Compound  Symmetry  Case  Method  Remark  Result  lab value
Au2In  Fd-3m  -  MACE-MPA-0 (machine-learned potential)  -  minimum optical phonon frequency ω_min at the Γ point (imaginary modes negative) -39.24 cm⁻¹  -
InYF4  No. 15  -  DD-RSH-CAM  -  theoretical energy gap 4.91 eV  -
PbZrTiSe6  No. 146  -  vdW-DF3-opt2  -  ΔH_f -0.82 eV atom⁻¹  -
Cr4MnNiSe8  No. 216  -  r²SCAN  doubtful  largest atomic spin magnetic moment 4.256 μB  -
MoCaN2  No. 194  -  GGA-PBEsol  -  incompressibility 237 GPa  -
W2InLuO8  No. 164  -  v2-sregTM  doubtful  harmonic mean of the directional hole effective masses 1.941 mₑ  -
Ti3CoRh2  P4/mmm  -  LDA  -  N(E) within ~0.4 eV of E_F 1.259 states/eV per atom; largest atomic spin magnetic moment 0.000 μB  -
Ti2InN  P63/mmc  -  RPA@r2SCAN  -  ΔH_f -1.09 eV atom⁻¹  -
MgLiCsO2  No. 12  -  HISS  -  minimum optical phonon frequency ω_min at the Γ point (imaginary modes negative) 36.77 cm⁻¹  -
Ga4GeO4  I-4  -  r2SCAN+D3(BJ)-ATM  -  electron band mass 0.16 mₑ  -
TiPdZn2  F-43m  -  HSE06  -  theoretical energy gap 0.00 eV  -
Sn6S3Te2Se  No. 8  -  BLYP  doubtful: it relaxed to a cell whose proportions differ from the given one's by over 8%  harmonic mean of the directional hole effective masses 0.484 mₑ; formation energy referenced to the Cm phases of Sn2STe and Sn2SSe 2.718 meV atom⁻¹  -
CaCu5-type Pt5Sr  -  -  r²SCAN  -  unit cell dimension a 5.449 angstrom; c-axis lattice parameter 4.359 angstrom; calculated density 15.75 g/cm³; mean nearest-neighbour distance 2.764 angstrom  a = 5.397, c = 4.364 Å (Cu5Ca type, X-ray diffraction), density 16.14 g/cm³ (Cu5Ca type)
NbTaC2  No. 160  -  GGA-PBEsol  doubtful  bulk resistivity at room temperature 34.6 μΩ·cm  -
Ga5PAs3Sb  No. 44  same cell size and shape as Al5PAs3Sb  r²SCAN  -  theoretical energy gap 0.67 eV  -
Ba4PoTe3  No. 221  -  rMS-RPBEl  -  ΔH_f -1.82 eV atom⁻¹  -
KPN2  No. 227  same cell size and shape as RbPN2  TASK  -  theoretical energy gap 4.58 eV  -
Cu2Sc2S2TeSe  No. 8  -  SevenNet-l3i5+D3(BJ) (machine-learned potential)  -  V/N 19.9 Å^3/atom  -
half-Heusler IrHfSb  -  -  PET-OMAD-S (machine-learned potential)  -  ΔH_f -0.90 eV atom⁻¹  -
LaLu3O6  Pmn21  +1% biaxial strain in the (100) plane  HSE06  -  theoretical energy gap 3.90 eV  -
AuRb2I  No. 160  -  r²SCAN  doubtful  electron band mass 0.39 mₑ  -
IrCoRu2Mo2Si6  No. 42  -  HSE06  -  ΔH_f -0.34 eV atom⁻¹  -
Ga2Cu2HfMg  No. 164  -  r2SCAN+D3(BJ)-ATM+SOC  -  theoretical energy gap 0.00 eV  -
AlGa3P3N  No. 6  -  MACE-MPA-0 (machine-learned potential)  -  Voigt–Reuss–Hill shear modulus 42.38 GPa; Hill Young's modulus E_H 108.0 GPa; highest phonon frequency at q = 0 for the cell used in the calculation 441.2 cm⁻¹; formation energy referenced to the Pm phases of Ga3AlP4 and Ga3AlN4 118.5 meV atom⁻¹; polycrystalline Poisson's ratio ν (Hill average) 0.274; Vickers hardness predicted by an empirical model 6.400 GPa  -